Compound  Space group  Functional  Mixing enthalpy with respect to C2/c PdAs₂ and C2/c PdP₂ [meV per atom]
Pd2As3P  P1  GGA-PBEsol  17.98